Calculated properties

Crystal; Space group; Theory; Remark; Energy of mixing from GeSi2N4 and GeSn2N4 in the I-42d structure [meV/atom]
GeSnSiN4; I212121; SevenNet-l3i5 (machine-learned potential); doubtful: the cell and its end members may not have kept one structure; 9.517